At the TASK on r2SCAN+rVV10 geometries level, P-3m1 HfS$_{2}$ doped with 6.2×10^20 cm^-3 As on S sites (2.08% substitution) (layered bulk, periodic dopants (q = 0), undoped r2SCAN+rVV10 cell, w/o SOC) (remark: not checked against measurements) shows an energy shift of the bottom of the conduction band on doping, with the cores of the host atoms lined up of 0.016 eV, a retained spectral weight at the conduction band minimum (CBM) of 100 %, an As-projected weight of the conduction-band edge of 0.2 % and an exchange splitting of the conduction band minimum (minority minus majority spin) of 0.009 eV.

According to r2SCAN on r2SCAN+rVV10 geometries, hexagonal 2H-MoTe$_{2}$ (P63/mmc) with Te sites 1% occupied by N (2.6×10²⁰ dopants/cm³) (layered bulk, periodic dopants (q = 0), undoped r2SCAN+rVV10 cell, w/o SOC) (remark: not checked against measurements; its carriers are neither clearly free nor bound) has an energy shift of the bottom of the conduction band on doping, with the cores of the host atoms lined up of 0.030 eV, a retained spectral weight at the conduction band minimum (CBM) of 92 %, a N-projected weight of the conduction-band edge of 0.2 % and an exchange splitting of the conduction band minimum (minority minus majority spin) of 0.011 eV.

According to TASK on r2SCAN+rVV10 geometries, 2H-phase MoTe$_{2}$ (P63/mmc) with 12.5% substitution of V for Mo (dopant density 1.6×10²¹ cm⁻³) (layered bulk, periodic dopants (q = 0), undoped r2SCAN+rVV10 cell, w/o SOC) (remark: not checked against measurements; its carriers are neither clearly free nor bound) has an energy shift of the bottom of the conduction band on doping, with the cores of the host atoms lined up of 0.040 eV, a retained spectral weight at the conduction band minimum (CBM) of 87 %, a V-projected weight of the conduction-band edge of 13 % and an exchange splitting of the conduction band minimum (minority minus majority spin) of 0.161 eV.

At the LAK on r2SCAN geometries level, hexagonal GaN (P63mc) with Sb substituting for 6.25% of the N atoms (2.7×10²¹ cm⁻³) (regularly spaced neutral dopants, constrained to the pristine r2SCAN cell, no SO coupling) (remark: not checked against measurements) shows an energy shift of the bottom of the conduction band on doping, with the cores of the host atoms lined up of -0.103 eV, a retained spectral weight at the conduction band minimum (CBM) of 77 % and a Sb-projected weight of the conduction-band edge of 0.8 %.

At the r²SCAN level, InP (F-43m) with 6.25% of the P atoms replaced by Sn (1.2×10²¹ cm⁻³) (non-SOC calculation, ordered array of charge-neutral dopants, undoped r2SCAN+rVV10 cell parameters) (remark: not checked against measurements; its carriers are neither clearly free nor bound) shows an energy shift of the bottom of the conduction band on doping, with the cores of the host atoms lined up of 0.147 eV, a retained spectral weight at the conduction band minimum (CBM) of 90 % and a Sn-projected weight of the conduction-band edge of 1.4 %.

According to LAK on r2SCAN geometries, Si3Ge (P-4m2) with Mn on 6.25% of the Ge sites (7.5×10²⁰ cm⁻³) (ordered alloy, periodic array of neutral dopants, at the undoped r2SCAN lattice, no spin-orbit coupling) (remark: not checked against measurements) has an energy shift of the bottom of the conduction band on doping, with the cores of the host atoms lined up of 0.037 eV, a retained spectral weight at the conduction band minimum (CBM) of 64 %, a Mn-projected weight of the conduction-band edge of 15 % and an exchange splitting of the conduction band minimum (minority minus majority spin) of -0.168 eV.

According to LAK on r2SCAN+rVV10 geometries, 2H-phase WSe$_{2}$ (P63/mmc) with 12.5% substitution of Ti for W (dopant density 2.0×10²¹ cm⁻³) (layered bulk, periodic dopants (q = 0), undoped r2SCAN+rVV10 cell, w/o SOC) (remark: not checked against measurements; its carriers are neither clearly free nor bound) has an energy shift of the bottom of the conduction band on doping, with the cores of the host atoms lined up of 0.139 eV, a retained spectral weight at the conduction band minimum (CBM) of 94 % and a Ti-projected weight of the conduction-band edge of 5.4 %.

According to HSE06 on r2SCAN geometries, hexagonal GaN (P63mc) with Hg substituting for 2.78% of the Ga atoms (1.2×10²¹ cm⁻³) (regularly spaced neutral dopants, constrained to the pristine r2SCAN cell, no SO coupling) (remark: not checked against measurements) has an energy shift of the bottom of the conduction band on doping, with the cores of the host atoms lined up of -0.038 eV, a retained spectral weight at the conduction band minimum (CBM) of 99 %, a Hg-projected weight of the conduction-band edge of 2.5 % and an exchange splitting of the conduction band minimum (minority minus majority spin) of 0.028 eV.

At the TASK on r2SCAN geometries level, 3C-SiC (F-43m) with Tl on 1.56% of the Si sites (7.6×10²⁰ cm⁻³) (periodic array of neutral dopants, at the undoped r2SCAN lattice, no spin-orbit coupling) (remark: not checked against measurements; its carriers are neither clearly free nor bound) shows an energy shift of the bottom of the conduction band on doping, with the cores of the host atoms lined up of 0.082 eV, a retained spectral weight at the conduction band minimum (CBM) of 96 %, a Tl-projected weight of the conduction-band edge of 1.4 % and an exchange splitting of the conduction band minimum (minority minus majority spin) of 0.003 eV.

At the HSE06 on r2SCAN geometries level, InAlP$_{2}$:Si (space group P-4m2) with Si substituting 6.25% of P, [Si_P] = 1.4×10²¹ cm⁻³ (periodically doped ordered alloy, neutral impurities, r2SCAN cell parameters from before doping, excluding SOC) (remark: not checked against measurements; its carriers are neither clearly free nor bound) shows an energy shift of the bottom of the conduction band on doping, with the cores of the host atoms lined up of 0.031 eV, a retained spectral weight at the conduction band minimum (CBM) of 99 % and a Si-projected weight of the conduction-band edge of 1.2 %.

At the TASK on r2SCAN geometries level, 3C-SiC:In (F-43m, [In] = 1.8×10²¹ cm⁻³, 3.7% of C sites) (regularly spaced neutral dopants, constrained to the pristine r2SCAN cell, no SO coupling) (remark: not checked against measurements) shows an energy shift of the bottom of the conduction band on doping, with the cores of the host atoms lined up of -0.016 eV.

At the r2SCAN on r2SCAN+rVV10 geometries level, hexagonal 2H-WS$_{2}$ (P63/mmc) with W sites 4.17% occupied by Mn (7.7×10²⁰ dopants/cm³) (bulk vdW solid, neutral dopant array, undoped-host lattice parameters from r2SCAN+rVV10, site point group mm2, SOC off) (remark: not checked against measurements; another form is close in energy, and other methods may prefer it) shows an energy shift of the bottom of the conduction band on doping, with the cores of the host atoms lined up of 0.035 eV, a retained spectral weight at the conduction band minimum (CBM) of 83 %, a Mn-projected weight of the conduction-band edge of 6.2 % and an exchange splitting of the conduction band minimum (minority minus majority spin) of -0.074 eV.

According to r²SCAN, InGaZnO$_{4}$:B (R3m) at a doping concentration of 7.7×10²⁰ cm⁻³ (6.25% of Ga replaced) (crystal with separate Ga and Zn layers, neutral dopants in a periodic supercell, undoped r2SCAN lattice parameters, C$_{s}$ site symmetry, without SOC) (remark: not checked against measurements) has an energy shift of the bottom of the conduction band on doping, with the cores of the host atoms lined up of -0.018 eV, a retained spectral weight at the conduction band minimum (CBM) of 95 % and a B-projected weight of the conduction-band edge of 0.5 %.